First-principles data

Compound & Case & Theory & Remark & E_sol(Ce) per Ce, fluorite CeO2 absorbed, monoclinic ZrO2 expelled [eV per Ce] & Vacuum-level offset of the doped film minus that of the undoped film (dopant-side face relative to the opposite face) [eV] \\
\hline
a free-standing (101) film of 6 cation layers cut from tetragonal (P42/nmc) ZrO2 & indexed on a 3.6 × 3.6 × 5.2 Å cell, bare, doped with 1 Ce for Zr per 45 Å² cell, dopants in the second cation layer & PBEsol on r2SCAN+rVV10 geometries & not checked against measurements & 0.238 & 0.01 \\